{"compound": "rhombohedral AlSb (aluminum antimonide)", "space_group": "R3̄m, rhombohedral", "system": "ultrathin sheet, 3-layer-thick film", "expt.": "AlSb (zincblende, F-43m): work function 4.86 eV", "method": "DFT-LDA", "E_vac − E_F [eV]": 4.35}
{"compound": "trigonal TiS₂ (titanium sulfide)", "space_group": "P3̄m1, trigonal", "system": "ultrathin sheet, number of layers: 1", "method": "DFT (PBE)", "remark": "doubtful", "E_vac − E_F [eV]": 5.71}
{"compound": "monoclinic In-Al compound InAl₆", "space_group": "C2/m, monoclinic", "system": "(100) surface, 14.2 Å thick", "method": "DFT (PBEsol)", "E_vac − E_F [eV]": 4.03}
{"compound": "Au-Ga compound AuGa", "system": "(001) slab, roughly 10 Å in thickness, outermost Ga sites occupied by Zn", "method": "revPBE", "E_vac − E_F [eV]": 4.12}
{"compound": "TiGeSi", "space_group": "C2/c", "system": "(001) surface, 4.3 Å film", "method": "vdW-DF2", "E_vac − E_F [eV]": 3.81}
{"compound": "YSc4N5", "space_group": "C2/m", "system": "(100) surface, 4.7 Å film", "method": "DFT (PBE)", "E_vac − E_F [eV]": 3.81}
{"compound": "PtGe2", "space_group": "Pnnm", "system": "(010) surface, 9.4 Å film", "method": "DFT (PBE)", "E_vac − E_F [eV]": 4.57}
{"compound": "NbWTe₄ (niobium tungsten telluride)", "system": "ultrathin sheet", "method": "DFT (PBE)", "E_vac − E_F [eV]": 4.89}
{"compound": "rhombohedral Bi", "space_group": "R3̄m, rhombohedral", "system": "(112̄0) surface, 11.4 Å thick", "expt.": "Bi (A7, R-3m): work function 4.36 eV (photoelectric)", "method": "r2SCAN+rVV10", "remark": "doubtful", "E_vac − E_F [eV]": 4.36}
{"compound": "HfSTe", "system": "V substituting for Hf in a sheet, under +2% of biaxial strain in its plane, 25% V", "method": "MS2", "remark": "doubtful", "E_vac − E_F [eV]": 5.50}
{"compound": "AlNb2", "space_group": "P63/mmc", "system": "(11-20) surface, 7.0 Å film", "method": "DFT (PBEsol)", "E_vac − E_F [eV]": 4.58}
{"compound": "orthorhombic ordered W₀.₅Mo₀.₅", "space_group": "Imma, orthorhombic", "system": "(001) surface, 18.0 Å thick", "method": "DFT (r2SCAN)", "E_vac − E_F [eV]": 4.73}
{"compound": "rhombohedral PbGeCTe", "space_group": "R3m, rhombohedral", "system": "ultrathin sheet, number of layers: 1", "method": "rev-vdW-DF2", "remark": "doubtful", "E_vac − E_F [eV]": 3.38}
{"compound": "Sc₂InAl₃S₃Te₆", "system": "ultrathin sheet", "method": "DFT (PBE)", "remark": "doubtful", "E_vac − E_F [eV]": 5.16}
{"compound": "hcp Ni", "space_group": "P6₃/mmc, hexagonal", "system": "(0001) surface, 8.2 Å thick", "expt.": "Ni (fcc, Fm-3m): work function 5.15 eV", "method": "DFT (PBE)", "E_vac − E_F [eV]": 5.09}
{"compound": "Ba-Mg compound BaMg₂", "system": "(101̄0) slab, roughly 11 Å in thickness, outermost Mg sites occupied by In", "method": "DFT-LDA", "E_vac − E_F [eV]": 2.72}
{"compound": "Ag", "system": "(0001) slab, roughly 10 Å in thickness, outermost Ag sites occupied by Au", "method": "RPBE+D3+SOC", "E_vac − E_F [eV]": 4.91}
{"compound": "Ni2MnGa", "space_group": "I4/mmm", "system": "(100) surface, 5.6 Å film", "method": "DFT-LDA", "E_vac − E_F [eV]": 4.46}
{"compound": "TiP", "space_group": "P63/mmc", "system": "(11-20) surface, 6.9 Å film", "method": "DFT (PBEsol)", "E_vac − E_F [eV]": 4.40}
{"compound": "rhombohedral Co-Pd compound CoPd", "space_group": "R3̄m, rhombohedral", "system": "(112̄0) surface, 9.2 Å thick", "method": "DFT (PBEsol)", "E_vac − E_F [eV]": 4.52}
{"compound": "rhombohedral Co-Al compound CoAl", "space_group": "R3̄m, rhombohedral", "system": "(112̄0) surface, 6.8 Å thick", "method": "DFT-LDA", "E_vac − E_F [eV]": 4.32}
{"compound": "CaCo2P2", "space_group": "I4/mmm", "system": "(100) surface, 3.9 Å film", "method": "DFT (PBE)", "E_vac − E_F [eV]": 4.51}
{"compound": "WGeSi", "system": "(001) slab, ~12 Å thick ({110} of the parent tetragonal lattice)", "method": "DFT (PBE)", "E_vac − E_F [eV]": 4.34}
{"compound": "orthorhombic HfTi₂N₃ (hafnium titanium nitride)", "space_group": "Immm, orthorhombic", "system": "(001) surface, 13.9 Å thick", "method": "DFT (PBE)", "E_vac − E_F [eV]": 3.25}
{"compound": "Cu", "system": "(111) film, about 8 Å thick", "method": "MS2", "E_vac − E_F [eV]": 4.90}
{"compound": "hcp Hf", "system": "(101̄0) surface, 5.5 Å thick", "expt.": "Hf (hcp, P63/mmc): work function 3.9 eV (photoemission)", "method": "DFT (r2SCAN)", "E_vac − E_F [eV]": 4.04}
{"compound": "Ru", "system": "(101̄0) slab, around 12 Å in thickness", "method": "AM05", "E_vac − E_F [eV]": 4.80}
{"compound": "monoclinic Fe-Co compound FeCo₄", "space_group": "C2/m, monoclinic", "system": "(100) surface, 3.6 Å thick", "method": "DFT (PBEsol)", "E_vac − E_F [eV]": 4.73}
{"compound": "RuNiSi2", "space_group": "Pmn21", "system": "(010) surface, 16.4 Å film", "method": "DFT-LDA", "E_vac − E_F [eV]": 4.75}
{"compound": "TiSnS4", "space_group": "C2/m", "system": "sheet, 2 layers", "method": "DFT-LDA", "E_vac − E_F [eV]": 6.51}
{"compound": "WC-type MoN", "space_group": "P6̄m2, hexagonal", "system": "(112̄0) surface, 7.1 Å thick", "expt.": "MoN (phase not stated): work function 5.33 eV (capacitor top electrode material)", "method": "DFT (PBEsol)", "E_vac − E_F [eV]": 4.39}
{"compound": "rhombohedral ordered Zr₀.₅Ti₀.₅Ge", "space_group": "R3̄m, rhombohedral", "system": "(112̄0) surface, 7.6 Å thick", "method": "DFT (PBE)", "E_vac − E_F [eV]": 4.34}